Crystal & System & Method & Si-O Wiberg bond order (bond to the leaving group) & Intrinsic atomic orbital charge on the central Si [e] & Intrinsic atomic orbital charge on the leaving O [e] \\
\hline
second transition state in the aqueous cleavage of the Si-O bond of Si(OH)2-O in the ring Si(OH)2O(SiH2O)3 (a cluster model of SiO2) by HF with H3O⁺ & 3 further explicit waters, etchant at 1 mol/L, its parts already together, associative path; at this point: Si-O breaks and 2 H transfers & ωB97M-V/SMD//B3LYP-D4 & 0.41 & 1.92 & -0.93 \\